Computed values

Within r2SCAN+rVV10, chalcopyrite ZnSiP2 in I-42d is found to have an elongation of the equilibrium shape of 1.03, a flatness of the equilibrium shape of 1, a share of the equilibrium shape on its main form of face of 48 %, a mean surface energy of the equilibrium shape of 1.18 J/m², a formation energy of a 5 nm particle of -0.219 eV per atom and a sphericity of the equilibrium shape of 0.938.
Within r²SCAN, Nb8La3O24 in C2/m (remark: with most of the surface rearranged) is found to have an elongation of the equilibrium shape of 1.07, a flatness of the equilibrium shape of 1.003, a share of the equilibrium shape on its main form of face of 32 %, a mean surface energy of the equilibrium shape of 1.03 J/m², a formation energy of a 5 nm particle of -3.030 eV per atom and a sphericity of the equilibrium shape of 0.93.